r2SCAN on r2SCAN+rVV10 geometries run on hydroxylated monoclinic HfO2(-111), with 2.3 terminal OH, 2.3 bridging OH and 2.3 H2O per nm², O atom (bonded to O and 2 Hf of the surface) of adsorbed atomic O, coverage 0.76 per nm² finished: atoms-in-molecules (AIM) charge on O in the ground state = -0.62 e